DFT (PBEsol) predicts that a (0 1 0)-oriented surface of Mo$_4$TaTi (#65) (4.8 Å slab) has a surface energy of 3.94 J/m². r2SCAN meta-GGA predicts that the (101) surface of UBiTe (P4/nmm) (7.8 Å film) (remark: doubtful: it includes the strain energy of another functional's geometry) has a surface energy of 0.53 J/m². MACE-MPA-0 (machine-learned potential) gives a (0 1 0)-oriented surface of Ba$_2$Se$_3$ (#36) (4.4 Å slab) a surface energy of 0.21 J/m². HSE06 hybrid DFT predicts that a (1 0 1)-oriented surface of In$_4$Pd$_5$Zr (#123) (9.8 Å slab) (remark: doubtful: it includes the strain energy of another functional's geometry) has a surface energy of 1.38 J/m². PET-OMat-S (machine-learned potential) predicts that a (0 1 0)-oriented surface of CdPt$_2$Ca$_2$ (#71) (11.6 Å slab) has a surface energy of 0.94 J/m². PET-OMat-S (machine-learned potential) predicts that a (1 1 0)-oriented surface of D03 WTa$_3$ (#225) (9.2 Å slab) has a surface energy of 2.41 J/m². r2SCAN meta-GGA predicts that a (1 0 0)-oriented surface of BiPd$_2$Ca$_2$ (#15) (4.9 Å slab) has a surface energy of 0.89 J/m². SevenNet-0 (machine-learned potential) predicts that the (100) surface of TiNiGeSi (Pmn21) (3.8 Å film) has a surface energy of 0.92 J/m². MACE-MPA-0 (machine-learned potential) gives a (11$\bar{2}$0)-oriented surface of CrMo$_2$VN$_4$ (#156) (6.9 Å slab) a surface energy of 1.95 J/m². DFT-LDA predicts that a (0 0 1)-oriented surface of dizirconium silicide (#139) (7.6 Å slab) (remark: doubtful: it includes the strain energy of another functional's geometry) has a surface energy of 2.05 J/m². HSE06 hybrid DFT predicts that a (1 0 0)-oriented surface of Ga$_2$NiRhSr (#119) (8.2 Å slab) (remark: doubtful: it includes the strain energy of another functional's geometry) has a surface energy of 1.16 J/m². HSE06 hybrid DFT predicts that the (110) surface of Ba4Mg5Y (P4/mmm) (5.8 Å film) (remark: doubtful: it includes the strain energy of another functional's geometry) has a surface energy of 0.45 J/m². r2SCAN+SOC gives a (0 0 1)-oriented surface of Al$_2$La$_8$Ge (#12) (20.1 Å slab) (remark: doubtful: it includes the strain energy of another functional's geometry) a surface energy of 0.86 J/m². HSE03 predicts that a (1 0 0)-oriented surface of CuRuCaSi$_2$ (#119) (9.9 Å slab) (remark: doubtful: it includes the strain energy of another functional's geometry) has a surface energy of 1.46 J/m². HSE06 hybrid DFT gives a (1 1 0)-oriented surface of SnAu$_8$ (#139) (12.5 Å slab) (remark: doubtful: it includes the strain energy of another functional's geometry) a surface energy of 0.98 J/m². HSE06 hybrid DFT predicts that a (1 0 1)-oriented surface of GaZn$_4$Pt$_5$ (#123) (8.4 Å slab) (remark: doubtful: it includes the strain energy of another functional's geometry) has a surface energy of 1.69 J/m². rev-vdW-DF2 predicts that the (100) surface of LaPtGa3 (I4mm) (8.7 Å film) (remark: doubtful: it includes the strain energy of another functional's geometry) has a surface energy of 1.23 J/m². HSE06 hybrid DFT gives a (0 1 0)-oriented surface of CuSc$_3$ (#71) (7.1 Å slab) (remark: doubtful: it includes the strain energy of another functional's geometry) a surface energy of 1.19 J/m². optB88-vdW predicts that a (0 1 0)-oriented surface of Zn$_2$Ca$_3$Ge$_4$ (#12) (6.3 Å slab) (remark: doubtful: it includes the strain energy of another functional's geometry) has a surface energy of 0.92 J/m². optPBE-vdW gives a (11$\bar{2}$0)-oriented surface of VTiZr$_2$N$_4$ (#160) (7.7 Å slab) (remark: doubtful: it includes the strain energy of another functional's geometry) a surface energy of 2.50 J/m². HSE06 hybrid DFT predicts that the (10-10) surface of NiAs-type CoS (P63/mmc) (11.4 Å film) (remark: doubtful: it includes the strain energy of another functional's geometry) has a surface energy of 0.60 J/m². DFT (PBEsol) predicts that a (11$\bar{2}$0)-oriented surface of PbCuF$_6$ (#148) (10.8 Å slab) has a surface energy of 0.53 J/m². non-SCC DFTB (tight binding) gives the (100) surface of stishovite (SiO2) (P42/mnm) (8.4 Å film) a surface energy of 0.87 J/m². Experimentally, SiO2 (phase not stated) has a mean surface energy of 0.307 J/m² (silica). r2SCAN+SOC predicts that the (110) surface of Sr2MgAu (P4/mmm) (16.1 Å film) (remark: doubtful: it includes the strain energy of another functional's geometry) has a surface energy of 0.52 J/m². DFT-LDA gives the (110) surface of Fe3Ni4 (Immm) (10.1 Å film) (remark: doubtful: it includes the strain energy of another functional's geometry) a surface energy of 3.00 J/m². SG4 gives the (001) surface of CaZnAs (C2/m) (12.7 Å film) (remark: doubtful: it includes the strain energy of another functional's geometry) a surface energy of 0.45 J/m². HSE06 hybrid DFT gives a (1 1 0)-oriented surface of Heusler InPt$_2$Sc (4.6 Å slab) (remark: doubtful: it includes the strain energy of another functional's geometry) a surface energy of 1.16 J/m². OFR2 gives a (1 0 0)-oriented surface of Mo$_5$Sc (#12) (19.1 Å slab) (remark: doubtful: it includes the strain energy of another functional's geometry) a surface energy of 3.16 J/m². HSE06 hybrid DFT gives a (0 1 0)-oriented surface of RhNb (#11) (6.8 Å slab) (remark: doubtful: it includes the strain energy of another functional's geometry) a surface energy of 2.62 J/m². PET-MAD-S 1.6 (machine-learned potential) gives a (1 1 0)-oriented surface of IrSr$_2$ (#225) (12.6 Å slab) a surface energy of 0.66 J/m². HSE06 hybrid DFT predicts that a (1 0 0)-oriented surface of Ga$_2$Zn$_2$Au$_5$ (#12) (13.8 Å slab) (remark: doubtful: it includes the strain energy of another functional's geometry) has a surface energy of 0.73 J/m². HSE12s gives a (1 1 0)-oriented surface of AlPtLi$_2$ (#216) (12.7 Å slab) (remark: doubtful: it includes the strain energy of another functional's geometry) a surface energy of 1.10 J/m².